First-principles data

compound	space group	functional	remark	result
L21 SnNi₂Hf	-	LAK	-	DOS within ~0.2 eV of E_F 0.497 states/eV per atom; average Fermi velocity 4.068 10⁵ m/s
Ge₂PtS₂Te	P3m1, #156	DFT (r2SCAN)	-	DOS within ~0.2 eV of E_F 0.578 states/eV per atom
AlIn₂Zr	I4/mmm, #139	SCAN+rVV10	-	DOS within ~0.2 eV of E_F 0.320 states/eV per atom; average Fermi velocity 6.828 10⁵ m/s
FeGa	Pm-3m	WC	-	DOS within ~0.2 eV of E_F 1.159 states/eV per atom; average Fermi velocity 2.800 10⁵ m/s; spin polarisation of the electronic states near the Fermi level -73.74 %; maximum atom-resolved spin moment 0.714 Bohr magnetons
CdNi₆V	P4/mmm, #123	N12	-	DOS within ~0.2 eV of E_F 0.864 states/eV per atom
TiZrGe	P4/nmm	r2SCAN+rVV10	doubtful: the average over energy may be far from the value at the Fermi level itself, and can even change the other way	DOS within ~0.2 eV of E_F 0.783 states/eV per atom
NiSi2	Fm-3m	OFR2	-	DOS within ~0.2 eV of E_F 0.289 states/eV per atom; average Fermi velocity 6.566 10⁵ m/s
gold	-	HSE12s	-	DOS within ~0.2 eV of E_F 0.230 states/eV per atom; average Fermi velocity 16.72 10⁵ m/s